DFT results

At the r2SCAN+rVV10 level, Zn2TeS in P3m1 shows a density of 5.10 g/cm³, an energy above competing phases of 87 meV/atom and a cohesive energy of 2.90 eV/atom. According to r2SCAN, AsKO3 in P2_12_12_1, No. 19 has a density of 3.06 g/cm³, an energy above competing phases of 10 meV/atom and a cohesive energy of 4.11 eV/atom. According to r2SCAN, Ga12Pt7Y2 in P-6, No. 174 has a density of 11.14 g/cm³, an energy above competing phases of 33 meV/atom, a cohesive energy of 4.69 eV/atom and a states at Fermi level of 0.20 per eV per atom. At the r2SCAN+rVV10 level, CdSeTe4Zn4 in Imm2, No. 44 shows a density of 5.69 g/cm³, an energy above competing phases of 13 meV/atom and a cohesive energy of 2.65 eV/atom. According to vdW-DF-cx, mitrofanovite Pt3Te4 in R-3m, No. 166 has a density of 11.16 g/cm³, an energy above competing phases of -6 meV/atom and a states at Fermi level of 0.30 per eV per atom. At the r2SCAN+rVV10 level, Zn3SeS2 in Cc shows a density of 4.62 g/cm³, an energy above competing phases of 6 meV/atom and a cohesive energy of 3.24 eV/atom. According to r2SCAN+rVV10, AsCu3S4 in I-42m, No. 121 has a density of 4.57 g/cm³, an energy above competing phases of 24 meV/atom, a cohesive energy of 3.76 eV/atom and a states at Fermi level of 0.03 per eV per atom. In the lab, it shows a density of 4.48 g/cm³ (luzonite, 299 K, X-ray cell volume). According to r2SCAN, Be2Ge4Tb3 in C2/m, No. 12 has a density of 7.75 g/cm³, an energy above competing phases of 95 meV/atom and a states at Fermi level of 0.33 per eV per atom. At the r2SCAN level, AgSb2 in C2/c, No. 15 shows a density of 6.98 g/cm³, an energy above competing phases of 61 meV/atom, a cohesive energy of 2.59 eV/atom and a states at Fermi level of 0.31 per eV per atom. At the r2SCAN+rVV10 level, Cu3Sb4Y3 in I-43d, No. 220 shows a density of 7.26 g/cm³, an energy above competing phases of 1 meV/atom and a cohesive energy of 4.51 eV/atom. At the r2SCAN+rVV10 level, MgNa6O24P4Si2Ti3 in P1, No. 1 shows a density of 3.04 g/cm³, an energy above competing phases of 34 meV/atom and a cohesive energy of 5.68 eV/atom. At the r2SCAN level, InNaTe2 in I-42d, No. 122 shows a density of 4.26 g/cm³, an energy above competing phases of -15 meV/atom and a cohesive energy of 2.76 eV/atom.